Simulation summary

Compound  Space group  Case  Functional  Remark  Result
zircon-type YVO4  -  Pd atom occupying an Y lattice site, 1 of 8 replaced  LDA+U  -  total spin magnetic moment of the cell 1 μB; largest local spin magnetic moment μ_spin 0.556 μB
MgCd4Zn3S8  P3m1  As atom occupying a S lattice site (site 5 of 8), 1 of 24 replaced  PBEsol  doubtful: the moment doesn't fit the electron count, so bands are partly filled on this k-mesh  total spin magnetic moment of the cell 0.749 μB; largest local spin magnetic moment μ_spin 0.182 μB
Zr2Sn2S3Se5  P3m1  neutral antisite Sn on the S sublattice (site 3 of 3), calculated in a cell of 36 atoms  r2SCAN  doubtful: the moment doesn't fit the electron count, so bands are partly filled on this k-mesh  total spin magnetic moment of the cell 2.47 μB; largest local spin magnetic moment μ_spin 0.740 μB
Fe3O4  Fd-3m  W substituting for Fe (4-fold site), 1 in 12  HISS  -  total spin magnetic moment of the cell 48 μB; largest local spin magnetic moment μ_spin 4.114 μB
t-Se  -  substitutional Mo, x_Mo = 3.7%  DSH  doubtful  total spin magnetic moment of the cell 2 μB; largest local spin magnetic moment μ_spin 1.786 μB
Hf2WIrO8  Cmmm  neutral O vacancy (next to 2 Hf and 1 Ir), 24-atom cell  AM05  -  total spin magnetic moment of the cell 0.003 μB; largest local spin magnetic moment μ_spin 0.002 μB
ilmenite-type ZnTiO3  R-3  Mo atom occupying a Ti lattice site, 1 of 8 replaced  r²SCAN+rVV10  -  total spin magnetic moment of the cell 2 μB
Cd4Zn2S5Te  P1  Sb substituting for S (site 5 of 5), 1 in 10  LDA  doubtful  total spin magnetic moment of the cell 0.330 μB; largest local spin magnetic moment μ_spin 0.147 μB
ordered Hg0.25Zn0.75O  Pmn21  Au atom occupying a Hg lattice site, 1 of 4 replaced  PBEsol  -  total spin magnetic moment of the cell 0.926 μB; largest local spin magnetic moment μ_spin 0.227 μB
SiO2  C2/c  Br atom occupying an O lattice site (site 1 of 3), x_Br = 8.33%  LDA  -  total spin magnetic moment of the cell 1 μB; largest local spin magnetic moment μ_spin 0.262 μB
wolframite-type MgWO4  P2/c  Mn substituting for W, 1 in 4  r²SCAN-L  -  total spin magnetic moment of the cell 1 μB; largest local spin magnetic moment μ_spin 1.087 μB
HfSi2C3  P3m1  Ta atom occupying a Si lattice site (site 3 of 4), 1 of 16 replaced  PBEsol  -  total spin magnetic moment of the cell 1 μB
ordered WS0.5Te1.5  P-3m1  Ta atom occupying a W lattice site (next to 6 Te), 1 of 12 replaced  PBEsol  doubtful  total spin magnetic moment of the cell 0.000 μB; largest local spin magnetic moment μ_spin 0.000 μB
zinc-blende ZnSe  F-43m  Si atom occupying a Se lattice site, 1 of 16 replaced  r2SCAN  -  total spin magnetic moment of the cell 2 μB; largest local spin magnetic moment μ_spin 0.475 μB
HP3-SiS2  -  vanadium atom occupying a Si lattice site, 1 of 8 replaced  mBEEF  -  total spin magnetic moment of the cell 1 μB; largest local spin magnetic moment μ_spin 1.225 μB
NaFeO2  Pc  Sn atom occupying a Fe lattice site, 1 of 8 replaced  r²SCAN+rVV10  -  total spin magnetic moment of the cell 4 μB; largest local spin magnetic moment μ_spin 3.692 μB